{"compound": "hexagonal MoPtCu", "space_group": "No. 187", "method": "r2SCAN", "density of electronic states g(E) within roughly 0.2 eV on either side of the Fermi level [states/eV per atom]": 0.418, "mean Fermi velocity ⟨v_F⟩ [10⁵ m/s]": 5.109, "Drude plasma energy ħω_p averaged over directions [eV]": 5.015, "Drude ħω_p (ab-plane component) [eV]": 3.727, "free-carrier plasma energy in the c direction [eV]": 6.903, "ρ_0λ averaged over transport directions [10⁻¹⁶ Ω m²]": 12.54}
{"compound": "cubic Sc4Sb3Se", "space_group": "No. 221", "method": "PBEsol", "density of electronic states g(E) within roughly 0.2 eV on either side of the Fermi level [states/eV per atom]": 0.299, "modulus of rigidity (Hill average) [GPa]": 42.41, "Hill Young's modulus E_H [GPa]": 107.2, "single-crystal elastic constant C11 [GPa]": 177.7, "single-crystal elastic constant C12 [GPa]": 24.89, "single-crystal elastic constant C44 [GPa]": 27.98}
{"compound": "rhombohedral HfZrVN2", "space_group": "No. 160", "method": "HSEsol", "density of electronic states g(E) within roughly 0.2 eV on either side of the Fermi level [states/eV per atom]": 0.340}
{"compound": "tetragonal SrGe2Bi", "space_group": "No. 123", "method": "vdW-DF3-opt1", "density of electronic states g(E) within roughly 0.2 eV on either side of the Fermi level [states/eV per atom]": 0.581}
{"compound": "WC-type HfS", "space_group": "P-6m2", "method": "TM", "density of electronic states g(E) within roughly 0.2 eV on either side of the Fermi level [states/eV per atom]": 0.061}
{"compound": "cubic Nb3Ge", "space_group": "No. 221", "method": "HSE06", "density of electronic states g(E) within roughly 0.2 eV on either side of the Fermi level [states/eV per atom]": 0.881, "mean Fermi velocity ⟨v_F⟩ [10⁵ m/s]": 3.707}
{"compound": "tetragonal HfIn2Al", "space_group": "No. 119", "method": "HSE06", "density of electronic states g(E) within roughly 0.2 eV on either side of the Fermi level [states/eV per atom]": 0.267, "mean Fermi velocity ⟨v_F⟩ [10⁵ m/s]": 8.402, "modulus of rigidity (Hill average) [GPa]": 60.39, "Hill Young's modulus E_H [GPa]": 149.3, "single-crystal elastic constant C11 [GPa]": 157.2, "single-crystal elastic constant C12 [GPa]": 85.78}
{"compound": "L12 ZrAl3", "system": "at a pressure of 3 GPa", "method": "PBEsol", "density of electronic states g(E) within roughly 0.2 eV on either side of the Fermi level [states/eV per atom]": 0.449, "mean Fermi velocity ⟨v_F⟩ [10⁵ m/s]": 7.228}